{"formula": "SnGa4Zn3Ca2", "sg": "P-4m2, No. 115", "case": "neutral vacancy on the gallium sublattice (VGa) (site 2 of 3), supercell of 30 atoms", "xc": "MVS", "density of states N(E) averaged over approximately EF ± 0.4 eV [states/eV per atom]": 0.239}
{"formula": "SnGaBiTe", "sg": "R3m, No. 160", "xc": "OFR2", "density of states N(E) averaged over approximately EF ± 0.2 eV [states/eV per atom]": 0.076}
{"formula": "ZnCo2Y3(110) surface", "sg": "P4/mmm, No. 123", "case": "t_film = 4.7 Å", "xc": "r2SCAN", "remark": "doubtful: it includes the strain energy of another functional's geometry", "specific surface energy [J/m²]": 1.22}
{"formula": "Zn2Cu2Ca(100) surface", "sg": "I4/mmm, No. 139", "case": "t_film = 8.2 Å", "xc": "HSEsol", "workfunction [eV]": 3.68}
{"formula": "Al6P2As3Sb", "sg": "Pm, No. 6", "case": "neutral antimony on the phosphorus site (SbP) (site 1 of 2), 72-atom cell, chemical potentials of the pure elements", "xc": "SevenNet-0 (machine-learned potential)", "E_form [eV]": 1.07}
{"formula": "CrSeBr", "sg": "P3m1", "xc": "rMS-RPBEl", "remark": "doubtful", "effective mass of electrons [m₀]": 0.97}
{"formula": "Cd5Se3Te2", "sg": "R3m", "case": "(010) surface, 8.8 Å film", "xc": "HSE06", "mean nearest-neighbour distance [Å]": 2.646, "extent of the slab's atomic coordinates along the surface normal [Å]": 7.518, "smallest interatomic separation [Å]": 2.591}
{"formula": "Co7Fe", "sg": "Fm-3m, No. 225", "case": "neutral iron on the cobalt site (FeCo) (next to 12 Co), Fe-rich limit, 32-atom supercell", "xc": "r2SCAN", "E_form [eV]": 0.00}
{"formula": "TaNbV2O10", "sg": "P1", "xc": "HSE06", "calculated widest DOS gap near the Fermi level EF [eV]": 3.339, "calculated energy separation between the highest filled and lowest empty states [eV]": 3.339}
{"formula": "SnTiHf2S8", "sg": "P3m1, No. 156", "case": "neutral vacancy on the sulfur sublattice (VS) (site 4 of 8), supercell of 36 atoms", "xc": "HSE06+D3(BJ)", "remark": "doubtful", "calculated widest DOS gap near the Fermi level EF [eV]": 1.107}
{"formula": "HfZr5NbN7", "sg": "R3m", "case": "neutral Zr vacancy (site 5 of 5), 42-atom cell, from the pure elements", "xc": "HSE06", "remark": "doubtful: it includes the strain energy of another functional's geometry", "E_form [eV]": 2.95}
{"formula": "Mo2SSe3", "case": "tellurium substituting for selenium (TeSe) (site 2 of 3) in a sheet, 1 of 18 replaced", "xc": "r²SCAN+D3(BJ)", "remark": "doubtful", "E_vac − E_VBM [eV]": 5.86}
{"formula": "Cu2TeCl6", "sg": "R-3, No. 148", "case": "2D slab, 1L nanosheet", "xc": "HSE06+D3", "calculated band-gap energy [eV]": 2.88}
{"formula": "MoVAs4", "sg": "Cm, No. 8", "xc": "r²SCAN+rVV10+SOC", "density of states N(E) averaged over approximately EF ± 0.4 eV [states/eV per atom]": 0.429}
{"formula": "SnCd2Pb2Se5(100) surface", "sg": "R-3m, No. 166", "case": "t_film = 10.7 Å", "xc": "PET-OMAD-S (machine-learned potential)", "specific surface energy [J/m²]": 0.54}
{"formula": "Al2CoF9", "sg": "P-3m1, No. 164", "xc": "r2SCAN", "lattice parameter along the a axis [Å]": 5.180, "cell parameter along the c axis [Å]": 6.371}
{"formula": "6H-SiC", "sg": "P63mc", "case": "Mn substituting for Si (site 3 of 3), 1 in 24", "xc": "PBEsol+DMFT", "maximum long-time d-shell magnetic moment in the paramagnetic phase [μB]": 2.983, "largest instantaneous d-electron local moment [μB]": 3.287}
{"formula": "Hg2SeTe(100) surface", "sg": "P-4m2, No. 115", "case": "t_film = 6.7 Å", "xc": "r2SCAN", "mean nearest-neighbour distance [Å]": 2.690, "extent of the slab's atomic coordinates along the surface normal [Å]": 4.999, "smallest interatomic separation [Å]": 2.630}
{"formula": "MoWS3Se", "sg": "Pmn2_1, No. 31", "case": "2D slab, 1L nanosheet", "xc": "rVV10", "cleaving energy [J/m²]": 0.46}
{"formula": "Ti2PbBaO6", "sg": "Amm2, No. 38", "case": "neutral vacancy on the titanium sublattice (VTi), supercell of 30 atoms", "xc": "HSE06", "remark": "doubtful", "calculated widest DOS gap near the Fermi level EF [eV]": 1.308}
{"formula": "GaFe", "sg": "R-3m, No. 166", "case": "silicon substituting for iron (SiFe) (site 1 of 3), 1 of 13 replaced", "xc": "r2SCAN", "density of states N(E) averaged over approximately EF ± 0.4 eV [states/eV per atom]": 0.488, "spin polarization ratio near the Fermi energy [%]": -50.79, "total spin moment per cell [μB]": 25.99, "largest on-site spin moment [μB]": 2.423}
{"formula": "SnWS2Se2", "sg": "P-6m2, No. 187", "case": "lead substituting for tin (PbSn), 1 of 4 replaced", "xc": "optB88-vdW", "substitution energy [eV]": 0.28}
{"formula": "alpha-tungsten carbide", "case": "niobium substituting for tungsten (NbW), 1 of 18 replaced", "xc": "PBEsol", "substitution energy [eV]": 0.11}
{"formula": "MnRhAs", "sg": "P63mc", "case": "neutral Mn-on-Rh antisite, 36-atom cell", "xc": "r2SCAN", "mean outward relaxation of the nearest neighbours around the defect [Å]": 0.025, "largest displacement magnitude among host-lattice atoms [Å]": 0.085}
{"formula": "V8Ti5", "sg": "R-3m, No. 166", "case": "neutral vacancy on the titanium sublattice (v_Ti) (12-fold site), supercell of 52 atoms", "xc": "r2SCAN", "mean outward relaxation of the nearest neighbours around the defect [Å]": -0.068, "largest displacement magnitude among host-lattice atoms [Å]": 0.247}
{"formula": "face-centered cubic nickel", "case": "substitutional arsenic (AsNi), 1 of 27 replaced", "xc": "r2SCAN", "density of states N(E) averaged over approximately EF ± 0.4 eV [states/eV per atom]": 1.156, "spin polarization ratio near the Fermi energy [%]": -71.99, "largest on-site spin moment [μB]": 0.747}
{"formula": "ScYSe2", "sg": "P-3m1, No. 164", "xc": "PBEsol", "remark": "without LO-TO splitting", "highest-frequency Γ mode without LO–TO splitting [cm^-1]": 255}
{"formula": "InAlGaScN4", "sg": "Pm, No. 6", "xc": "RS-DDH", "calculated band-gap energy [eV]": 3.11}
{"formula": "CuZr2Te4", "sg": "I4_1/amd, No. 141", "xc": "SG4", "density of states N(E) averaged over approximately EF ± 0.4 eV [states/eV per atom]": 0.458}
{"formula": "CuYCaTe3", "sg": "P2_1/m, No. 11", "xc": "BLYP", "calculated smallest direct gap [eV]": 0.536}
{"formula": "Ru2CeP2(100) surface", "sg": "I4/mmm, No. 139", "case": "t_film = 8.0 Å", "xc": "HSE06", "remark": "doubtful: it includes the strain energy of another functional's geometry", "specific surface energy [J/m²]": 1.81}
{"formula": "IrAsTe(001) surface", "sg": "P2_13, No. 198", "case": "t_film = 6.2 Å", "xc": "PET-OMAD-S (machine-learned potential)", "specific surface energy [J/m²]": 1.11}